Calculated properties

## germanium, vanadium interstitial, at the measured lattice, charge +2, spin 3/2, about Td symmetry, nucleus: V with 10 Ge at 2.58 to 2.86 Å, part of the defect and with the most spin
HSE06 hybrid DFT results
remark: transition-metal guests' couplings missed their lab check; the orbital term is left out, and may be large
Fermi contact contribution to the ⁵¹V hyperfine coupling: -74.8 MHz
b(⁵¹V) (A<sub>∥</sub> = a + 2b): 0.00 MHz

## 3C-SiC (F-43m), vanadium (V, which isn't a vacancy) on Si's site, 3C polytype, charge -1, spin 1, about Td symmetry, nucleus: V with 4 C at 2.02 Å, part of the defect and with the most spin
DD-PBE0 on HSE06 geometries results
remark: transition-metal guests' couplings missed their lab check; the orbital term is left out, and may be large
Fermi contact contribution to the ⁵¹V hyperfine coupling: -65.5 MHz
b(⁵¹V) (A<sub>∥</sub> = a + 2b): 0.00 MHz

## elemental silicon, substitutional Au dopant paired with the vanadium interstitial, charge 0, spin 1, about C3v symmetry, nucleus: V with 9 Si at 2.46 to 2.75 Å and 1 Au at 2.58 Å, part of the defect and with the most spin
HSE06 hybrid DFT results
remark: transition-metal guests' couplings missed their lab check; the orbital term is left out, and may be large
Fermi contact contribution to the ⁵¹V hyperfine coupling: -116 MHz
b(⁵¹V) (A<sub>∥</sub> = a + 2b): -20.5 MHz

## rutile germanium(IV) oxide (P4<sub>2</sub>/mnm, No. 136), vanadium incorporated on the Ge sublattice, charge 0, spin 1/2, about D2h symmetry, nucleus: V with 6 O at 1.91 to 1.92 Å, part of the defect and with the most spin
DD-PBE0 on HSE06 geometries results
remark: transition-metal guests' couplings missed their lab check; the orbital term is left out, and may be large
Fermi contact contribution to the ⁵¹V hyperfine coupling: -107 MHz
b(⁵¹V) (A<sub>∥</sub> = a + 2b): -109 MHz

## HfSiO4 (I41/amd), vanadium (V, which isn't a vacancy) on Hf's site, charge 0, spin 1/2, about D2d symmetry, nucleus: V with 8 O at 2.05 to 2.17 Å, part of the defect and with the most spin
r²SCAN on HSE06 geometries results
remark: transition-metal guests' couplings missed their lab check; the orbital term is left out, and may be large
Fermi contact contribution to the ⁵¹V hyperfine coupling: -129 MHz
b(⁵¹V) (A<sub>∥</sub> = a + 2b): -102 MHz

## tetragonal SrTiO3 (I4/mcm), vanadium (V, which isn't a vacancy) on Ti's site, charge 0, spin 1/2, about C1 symmetry, nucleus: V with 6 O at 1.75 to 2.02 Å, part of the defect and with the most spin
HSE06 hybrid DFT results
remark: transition-metal guests' couplings missed their lab check; some of the distortion may be the host's own; the orbital term is left out, and may be large
Fermi contact contribution to the ⁵¹V hyperfine coupling: -126 MHz
b(⁵¹V) (A<sub>∥</sub> = a + 2b): -108 MHz

## magnesium monoxide, vanadium incorporated on the Mg sublattice, charge +2, spin 1/2, about D4h symmetry, nucleus: V with 6 O at 1.90 to 1.99 Å, part of the defect and with the most spin
HSE06 hybrid DFT results
remark: transition-metal guests' couplings missed their lab check; the orbital term is left out, and may be large
Fermi contact contribution to the ⁵¹V hyperfine coupling: -124 MHz
b(⁵¹V) (A<sub>∥</sub> = a + 2b): -111 MHz

## hexagonal lanthanum sesquioxide, vanadium incorporated on the La sublattice, charge +1, spin 1/2, about Cs symmetry, nucleus: V with 4 O at 1.77 to 1.86 Å, part of the defect and with the most spin
r²SCAN on HSE06 geometries results
remark: transition-metal guests' couplings missed their lab check; the orbital term is left out, and may be large
Fermi contact contribution to the ⁵¹V hyperfine coupling: -78.8 MHz
b(⁵¹V) (A<sub>∥</sub> = a + 2b): -97.7 MHz